Calculated properties

DD-r2SCANH with spin-orbit coupling run on InAlTeO6 [P312] finished: difference between the lowest direct and fundamental band gaps (E_dir − Eg) in DD-r2SCANH = 0.12 eV
r2SCAN run on orthorhombic Cu₃Mn₂O₄S₃Sr₃ [Pmm2, #25] finished: max. atomic moment = 3.61 μ_B, net magnetization = 0.00 T, abs(P(EF)) = 18 %, energetic preference for ferromagnetism over the lowest-lying alternative ordering = -36 meV per magnetic atom
r2SCAN run on orthorhombic CsNdTe₃Zn [Cmcm, #63] (remark: 4f levels left out) finished: calculated bandgap energy = 1.74 eV
r2SCAN run on monoclinic HfO₆TaY [P2₁/c, #14] finished: D_calc = 8.06 g cm⁻³, energy above the lowest-energy combination of other phases = 35 meV per atom, cohesive energy per atom = 7.54 eV/atom
r2SCAN run on Ca4Ga6O12(O2) [R3m], (21-31) surface finished: surface energy γ = 1.15 J/m2
r2SCAN run on monoclinic Al₂₀AsN₁₉ [Pm, #6] finished: shear modulus of elasticity = 121 GPa, elastic modulus (E) = 301 GPa
r2SCAN+D4 run on monoclinic V₂(OH)₂C [C2/m, #12] finished: max. atomic moment = 1.19 μ_B, net magnetization = 0.00 T, energetic preference for ferromagnetism over the lowest-lying alternative ordering = -116 meV per magnetic atom
r2SCAN run on tetragonal ordered HfGa₀.₅Al₀.₅ [I4₁md, #109] finished: bulk elastic modulus = 127 GPa